First-principles data

At the r2SCAN level, CaCu3Ga2Ru2O12 [C2/m] shows a bandgap pressure coefficient α_P of -12.6 meV/GPa, a theoretical hydrostatic deformation potential of the gap (dE_g/dlnV) of 2.70 eV, a theoretical volume deformation potential of the minimum direct band gap of 2.70 eV, a logarithmic volume derivative of the magnetic moment of 0.97 and a bulk modulus of 214 GPa.
At the r2SCAN+U level, triclinic MgTi8O16 [P1, No. 1] shows a bandgap pressure coefficient α_P of -37.3 meV/GPa, a theoretical hydrostatic deformation potential of the gap (dE_g/dlnV) of 6.13 eV, a theoretical volume deformation potential of the minimum direct band gap of 5.80 eV, a logarithmic volume derivative of the magnetic moment of -0.35 and a bulk modulus of 164 GPa.
At the r2SCAN level, NaBaPdH3 [P63/mmc] shows a bandgap pressure coefficient α_P of 27.6 meV/GPa, a theoretical hydrostatic deformation potential of the gap (dE_g/dlnV) of -1.06 eV, a theoretical volume deformation potential of the minimum direct band gap of -1.35 eV and a bulk modulus of 38.3 GPa.
According to r2SCAN, orthorhombic Rb2BeF4 [Pnma, No. 62] has a bandgap pressure coefficient α_P of 200 meV/GPa, a theoretical hydrostatic deformation potential of the gap (dE_g/dlnV) of -6.48 eV, a theoretical volume deformation potential of the minimum direct band gap of -6.48 eV and a bulk modulus of 32.5 GPa.